| Compound | System | Method | Remark | Energy of the conduction valley at Γ relative to the band edge (undoped host) [eV] | Change on doping in the energy of the conduction valley at Γ relative to the band edge [eV] | Energy of the conduction valley at 0.94 of the way from Γ to M relative to the band edge (undoped host) [eV] | Change on doping in the energy of the conduction valley at 0.94 of the way from Γ to M relative to the band edge [eV] |
|---|---|---|---|---|---|---|---|
| P-4m2 GaAlAs2 with 6.8×10²⁰ Be atoms/cm³ occupying 6.25% of the Ga positions | ordered alloy, periodic dopants in charge state q = 0, undoped lattice parameters from r2SCAN, w/o SOC | r²SCAN | not checked against measurements | 0.074 | 0.003 | 0.304 | -0.013 |
| P-4m2 GaAlAs2 with 3.4×10²⁰ Si atoms/cm³ occupying 3.12% of the Al positions | ordered alloy, periodic dopants in charge state q = 0, undoped lattice parameters from r2SCAN, w/o SOC | LAK on r2SCAN geometries | not checked against measurements | 0.144 | -0.035 | 0.248 | 0.007 |